{"compound": "IGZO", "space_group": "P2/m", "system": "V(O)–Ga(Zn), cations ordered, O site, first shell of 2 Ga + 2 Zn with mean distance 1.99 Å, m_tot = 1 μB at q = +2 and 0 μB at q = +1, metastable (not lowest-energy) state at q = +2", "method": "HSE06 + one-dimensional multiphonon theory", "remark": "one charge is never the lowest (negative U); the pair isn't bound at some charges; depends on where the coupling is taken; such values missed their lab check badly, and real capture can be far faster", "direct multiphonon capture cross-section at 300 K (hole capture at charge +1) [cm²]": 1.8e-19, "direct multiphonon capture cross-section at 150 K (hole capture at charge +1) [cm²]": 1.4e-20, "direct multiphonon capture cross-section at 450 K (hole capture at charge +1) [cm²]": 5.5e-19, "direct multiphonon capture coefficient at 300 K (hole capture at charge +1) [cm³/s]": 1.4e-12, "activation energy of the capture cross-section near 300 K (hole capture at charge +1) [eV]": 0.08}